At the r²SCAN+rVV10 shifted to the HSE06 gap level, C$_{4}$H$_{10}$N$_{4}$Si (P2$_{1}$, no. 4) shows a direct absorption onset at α = 1 μm⁻¹ of 6.85 eV, a calculated absorption edge offset above E$_{g}$ of 0.01 eV, a direct absorption onset at α = 10 μm⁻¹ of 6.98 eV, an α$_{direct}$ at λ = 589 nm of 0.00 per μm and a theoretical maximum power conversion efficiency of a 0.5 μm thick solar cell from direct absorption of 0.0 %.

According to r²SCAN shifted to the HSE06 gap, Sr$_{4}$CaF$_{10}$ (I4/m, no. 87) has a direct absorption onset at α = 1 μm⁻¹ of 9.21 eV, a calculated absorption edge offset above E$_{g}$ of 0.15 eV, a direct absorption onset at α = 10 μm⁻¹ of 9.74 eV, an α$_{direct}$ at λ = 589 nm of 0.00 per μm and a theoretical maximum power conversion efficiency of a 0.5 μm thick solar cell from direct absorption of 0.0 %.

According to r²SCAN+rVV10 shifted to the HSE06 gap, C$_{8}$H$_{9}$NOS (P$\bar{1}$, no. 2) has a direct absorption onset at α = 1 μm⁻¹ of 4.51 eV, a calculated absorption edge offset above E$_{g}$ of 0.04 eV, a direct absorption onset at α = 10 μm⁻¹ of 4.69 eV, an α$_{direct}$ at λ = 589 nm of 0.00 per μm and a theoretical maximum power conversion efficiency of a 0.5 μm thick solar cell from direct absorption of 0.0 %.

At the r²SCAN+U+rVV10 shifted to the HSE06 gap level, Cs3VCl6 (P21/c) shows a direct absorption onset at α = 1 μm⁻¹ of 3.23 eV, a calculated absorption edge offset above E$_{g}$ of 0.09 eV, a direct absorption onset at α = 10 μm⁻¹ of 4.48 eV, an α$_{direct}$ at λ = 589 nm of 0.00 per μm and a theoretical maximum power conversion efficiency of a 0.5 μm thick solar cell from direct absorption of 0.4 %.

According to r²SCAN shifted to the HSE06 gap, Hg$_{3}$HfSe$_{2}$F$_{6}$ (P$\bar{3}$m1, no. 164) has a direct absorption onset at α = 1 μm⁻¹ of 4.83 eV, a calculated absorption edge offset above E$_{g}$ of 0.40 eV, a direct absorption onset at α = 10 μm⁻¹ of 4.94 eV, an α$_{direct}$ at λ = 589 nm of 0.00 per μm and a theoretical maximum power conversion efficiency of a 0.5 μm thick solar cell from direct absorption of 0.0 %.

According to r²SCAN+rVV10 shifted to the HSE06 gap, Cs$_{4}$GaBr$_{7}$ (C2, no. 5) has a direct absorption onset at α = 1 μm⁻¹ of 3.82 eV, a calculated absorption edge offset above E$_{g}$ of 0.10 eV, a direct absorption onset at α = 10 μm⁻¹ of 5.71 eV, an α$_{direct}$ at λ = 589 nm of 0.00 per μm and a theoretical maximum power conversion efficiency of a 0.5 μm thick solar cell from direct absorption of 0.3 %.

At the r²SCAN+rVV10 shifted to the HSE06 gap level, RbNCl (P21/c) shows a direct absorption onset at α = 1 μm⁻¹ of 5.71 eV, a calculated absorption edge offset above E$_{g}$ of 0.11 eV, a direct absorption onset at α = 10 μm⁻¹ of 5.95 eV, an α$_{direct}$ at λ = 589 nm of 0.00 per μm and a theoretical maximum power conversion efficiency of a 0.5 μm thick solar cell from direct absorption of 0.0 %.

According to r²SCAN shifted to the HSE06 gap, Y4Ga2O9 (P21/c) has a direct absorption onset at α = 1 μm⁻¹ of 5.44 eV, a calculated absorption edge offset above E$_{g}$ of 0.11 eV, a direct absorption onset at α = 10 μm⁻¹ of 6.24 eV, an α$_{direct}$ at λ = 589 nm of 0.00 per μm and a theoretical maximum power conversion efficiency of a 0.5 μm thick solar cell from direct absorption of 0.0 %.

At the r²SCAN shifted to the HSE06 gap level, weberite-type La$_{3}$TaO$_{7}$ shows a direct absorption onset at α = 1 μm⁻¹ of 5.51 eV, a calculated absorption edge offset above E$_{g}$ of 0.29 eV, a direct absorption onset at α = 10 μm⁻¹ of 5.74 eV, an α$_{direct}$ at λ = 589 nm of 0.00 per μm and a theoretical maximum power conversion efficiency of a 0.5 μm thick solar cell from direct absorption of 0.0 %.

At the r²SCAN+rVV10 shifted to the HSE06 gap level, C13H13F3O3S (Cc) shows a direct absorption onset at α = 1 μm⁻¹ of 4.93 eV, a calculated absorption edge offset above E$_{g}$ of 0.04 eV, a direct absorption onset at α = 10 μm⁻¹ of 4.93 eV, an α$_{direct}$ at λ = 589 nm of 0.00 per μm and a theoretical maximum power conversion efficiency of a 0.5 μm thick solar cell from direct absorption of 0.0 %.

According to r²SCAN+rVV10 shifted to the HSE06 gap, CH5ClN6 (P21/c) has a direct absorption onset at α = 1 μm⁻¹ of 5.52 eV, a calculated absorption edge offset above E$_{g}$ of 0.05 eV, a direct absorption onset at α = 10 μm⁻¹ of 5.74 eV, an α$_{direct}$ at λ = 589 nm of 0.00 per μm and a theoretical maximum power conversion efficiency of a 0.5 μm thick solar cell from direct absorption of 0.0 %.

According to r²SCAN+rVV10 shifted to the HSE06 gap, C$_{22}$H$_{32}$CuF$_{2}$N$_{4}$O$_{6}$ (P$\bar{1}$, no. 2) has a direct absorption onset at α = 1 μm⁻¹ of 5.55 eV, a calculated absorption edge offset above E$_{g}$ of 1.61 eV, a direct absorption onset at α = 10 μm⁻¹ of 6.47 eV, an α$_{direct}$ at λ = 589 nm of 0.00 per μm and a theoretical maximum power conversion efficiency of a 0.5 μm thick solar cell from direct absorption of 0.0 %.

According to r²SCAN+U shifted to the HSE06 gap, ZnCrRhO$_{4}$ (Imma, no. 74) has a direct absorption onset at α = 1 μm⁻¹ of 3.58 eV, a calculated absorption edge offset above E$_{g}$ of 0.56 eV, a direct absorption onset at α = 10 μm⁻¹ of 3.89 eV, an α$_{direct}$ at λ = 589 nm of 0.00 per μm and a theoretical maximum power conversion efficiency of a 0.5 μm thick solar cell from direct absorption of 0.9 %.

According to r²SCAN+rVV10 shifted to the HSE06 gap, C$_{10}$H$_{18}$N$_{8}$S$_{2}$ (C2/c, no. 15) has a direct absorption onset at α = 1 μm⁻¹ of 5.05 eV, a calculated absorption edge offset above E$_{g}$ of 0.10 eV, a direct absorption onset at α = 10 μm⁻¹ of 5.12 eV, an α$_{direct}$ at λ = 589 nm of 0.00 per μm and a theoretical maximum power conversion efficiency of a 0.5 μm thick solar cell from direct absorption of 0.0 %.

According to r²SCAN+rVV10 shifted to the HSE06 gap, Cs$_{3}$Tl$_{3}$CdCl$_{8}$ (R$\bar{3}$m, no. 166) has a direct absorption onset at α = 1 μm⁻¹ of 4.90 eV, a calculated absorption edge offset above E$_{g}$ of 0.30 eV, a direct absorption onset at α = 10 μm⁻¹ of 5.15 eV, an α$_{direct}$ at λ = 589 nm of 0.00 per μm and a theoretical maximum power conversion efficiency of a 0.5 μm thick solar cell from direct absorption of 0.0 %.

According to r²SCAN+rVV10 shifted to the HSE06 gap, AsF$_{5}$ (P6$_{3}$/mmc, no. 194) has a direct absorption onset at α = 1 μm⁻¹ of 8.21 eV, a calculated absorption edge offset above E$_{g}$ of 0.60 eV, a direct absorption onset at α = 10 μm⁻¹ of 8.45 eV, an α$_{direct}$ at λ = 589 nm of 0.00 per μm and a theoretical maximum power conversion efficiency of a 0.5 μm thick solar cell from direct absorption of 0.0 %.

At the r²SCAN shifted to the HSE06 gap level, Pa(SeO$_{3}$)$_{2}$F (C2/c, no. 15) shows a direct absorption onset at α = 1 μm⁻¹ of 4.48 eV, a calculated absorption edge offset above E$_{g}$ of 0.11 eV, a direct absorption onset at α = 10 μm⁻¹ of 4.80 eV, an α$_{direct}$ at λ = 589 nm of 0.00 per μm and a theoretical maximum power conversion efficiency of a 0.5 μm thick solar cell from direct absorption of 0.0 %.

According to r²SCAN shifted to the HSE06 gap, Al$_{4}$SnO$_{7}$ (Pmn2$_{1}$, no. 31) has a direct absorption onset at α = 1 μm⁻¹ of 5.08 eV, a calculated absorption edge offset above E$_{g}$ of 0.41 eV, a direct absorption onset at α = 10 μm⁻¹ of 5.34 eV, an α$_{direct}$ at λ = 589 nm of 0.00 per μm and a theoretical maximum power conversion efficiency of a 0.5 μm thick solar cell from direct absorption of 0.0 %.

According to r²SCAN+rVV10 shifted to the HSE06 gap, C15H12N6O3Zn (P-1) has a direct absorption onset at α = 1 μm⁻¹ of 3.80 eV, a calculated absorption edge offset above E$_{g}$ of 0.04 eV, a direct absorption onset at α = 10 μm⁻¹ of 4.23 eV, an α$_{direct}$ at λ = 589 nm of 0.00 per μm and a theoretical maximum power conversion efficiency of a 0.5 μm thick solar cell from direct absorption of 0.2 %.

At the r²SCAN+rVV10 shifted to the HSE06 gap level, C$_{6}$H$_{18}$Cl$_{2}$O$_{6}$P$_{2}$Pd (Cc, no. 9) shows a direct absorption onset at α = 1 μm⁻¹ of 4.57 eV, a calculated absorption edge offset above E$_{g}$ of 0.02 eV, a direct absorption onset at α = 10 μm⁻¹ of 4.60 eV, an α$_{direct}$ at λ = 589 nm of 0.00 per μm and a theoretical maximum power conversion efficiency of a 0.5 μm thick solar cell from direct absorption of 0.0 %.

At the r²SCAN+rVV10 shifted to the HSE06 gap level, NaOH·H$_{2}$O (Pbca, no. 61) shows a direct absorption onset at α = 1 μm⁻¹ of 6.32 eV, a calculated absorption edge offset above E$_{g}$ of 0.06 eV, a direct absorption onset at α = 10 μm⁻¹ of 7.16 eV, an α$_{direct}$ at λ = 589 nm of 0.00 per μm and a theoretical maximum power conversion efficiency of a 0.5 μm thick solar cell from direct absorption of 0.0 %.

According to r²SCAN+rVV10 shifted to the HSE06 gap, Ga(NO$_{2}$)(NO$_{3}$)$_{4}$ (I$\bar{4}$, no. 82) has a direct absorption onset at α = 1 μm⁻¹ of 3.86 eV, a calculated absorption edge offset above E$_{g}$ of 0.02 eV, a direct absorption onset at α = 10 μm⁻¹ of 6.29 eV, an α$_{direct}$ at λ = 589 nm of 0.00 per μm and a theoretical maximum power conversion efficiency of a 0.5 μm thick solar cell from direct absorption of 0.1 %.

At the r²SCAN+rVV10 shifted to the HSE06 gap level, C14H8N2O8 (P-1) shows a direct absorption onset at α = 1 μm⁻¹ of 3.70 eV, a calculated absorption edge offset above E$_{g}$ of 0.17 eV, a direct absorption onset at α = 10 μm⁻¹ of 4.18 eV, an α$_{direct}$ at λ = 589 nm of 0.00 per μm and a theoretical maximum power conversion efficiency of a 0.5 μm thick solar cell from direct absorption of 0.6 %.

According to r²SCAN shifted to the HSE06 gap, Na$_{2}$WTe$_{4}$O$_{12}$ (C2/c, no. 15) has a direct absorption onset at α = 1 μm⁻¹ of 4.32 eV, a calculated absorption edge offset above E$_{g}$ of 0.08 eV, a direct absorption onset at α = 10 μm⁻¹ of 4.54 eV, an α$_{direct}$ at λ = 589 nm of 0.00 per μm and a theoretical maximum power conversion efficiency of a 0.5 μm thick solar cell from direct absorption of 0.0 %.

At the r²SCAN shifted to the HSE06 gap level, CaB2TeO6 (R-3) shows a direct absorption onset at α = 1 μm⁻¹ of 4.17 eV, a calculated absorption edge offset above E$_{g}$ of 0.01 eV, a direct absorption onset at α = 10 μm⁻¹ of 4.26 eV, an α$_{direct}$ at λ = 589 nm of 0.00 per μm and a theoretical maximum power conversion efficiency of a 0.5 μm thick solar cell from direct absorption of 0.0 %.

At the r²SCAN+rVV10 shifted to the HSE06 gap level, K$_{5}$AsS$_{4}$Cl$_{2}$ (Amm2, no. 38) shows a direct absorption onset at α = 1 μm⁻¹ of 3.85 eV, a calculated absorption edge offset above E$_{g}$ of 0.54 eV, a direct absorption onset at α = 10 μm⁻¹ of 4.37 eV, an α$_{direct}$ at λ = 589 nm of 0.00 per μm and a theoretical maximum power conversion efficiency of a 0.5 μm thick solar cell from direct absorption of 0.6 %.

According to r²SCAN+rVV10 shifted to the HSE06 gap, C$_{4}$H$_{12}$BN (P$\bar{1}$, no. 2) has a direct absorption onset at α = 1 μm⁻¹ of 7.17 eV, a calculated absorption edge offset above E$_{g}$ of 0.32 eV, a direct absorption onset at α = 10 μm⁻¹ of 7.65 eV, an α$_{direct}$ at λ = 589 nm of 0.00 per μm and a theoretical maximum power conversion efficiency of a 0.5 μm thick solar cell from direct absorption of 0.0 %.

According to r²SCAN shifted to the HSE06 gap, SmVO4 (I41/amd) (remark: 4f levels left out) has a direct absorption onset at α = 1 μm⁻¹ of 4.83 eV, a calculated absorption edge offset above E$_{g}$ of 0.32 eV, a direct absorption onset at α = 10 μm⁻¹ of 5.24 eV, an α$_{direct}$ at λ = 589 nm of 0.00 per μm and a theoretical maximum power conversion efficiency of a 0.5 μm thick solar cell from direct absorption of 0.0 %.

At the r²SCAN+rVV10 shifted to the HSE06 gap level, SeOF$_{2}$ (Pca2$_{1}$, no. 29) shows a direct absorption onset at α = 1 μm⁻¹ of 5.71 eV, a calculated absorption edge offset above E$_{g}$ of 0.21 eV, a direct absorption onset at α = 10 μm⁻¹ of 5.99 eV, an α$_{direct}$ at λ = 589 nm of 0.00 per μm and a theoretical maximum power conversion efficiency of a 0.5 μm thick solar cell from direct absorption of 0.0 %.

At the r²SCAN shifted to the HSE06 gap level, orthorhombic-I ZrO$_{2}$ shows a direct absorption onset at α = 1 μm⁻¹ of 5.25 eV, a calculated absorption edge offset above E$_{g}$ of 0.08 eV, a direct absorption onset at α = 10 μm⁻¹ of 5.97 eV, an α$_{direct}$ at λ = 589 nm of 0.00 per μm and a theoretical maximum power conversion efficiency of a 0.5 μm thick solar cell from direct absorption of 0.0 %.

According to r²SCAN+U shifted to the HSE06 gap, CuNiP$_{2}$O$_{7}$ (P$\bar{1}$, no. 2) has a direct absorption onset at α = 1 μm⁻¹ of 3.97 eV, a calculated absorption edge offset above E$_{g}$ of 0.04 eV, a direct absorption onset at α = 10 μm⁻¹ of 4.22 eV, an α$_{direct}$ at λ = 589 nm of 0.00 per μm and a theoretical maximum power conversion efficiency of a 0.5 μm thick solar cell from direct absorption of 0.0 %.

At the r²SCAN+rVV10 shifted to the HSE06 gap level, La3BiS6 (R-3) shows a direct absorption onset at α = 1 μm⁻¹ of 3.23 eV, a calculated absorption edge offset above E$_{g}$ of 0.17 eV, a direct absorption onset at α = 10 μm⁻¹ of 3.36 eV, an α$_{direct}$ at λ = 589 nm of 0.00 per μm and a theoretical maximum power conversion efficiency of a 0.5 μm thick solar cell from direct absorption of 2.5 %.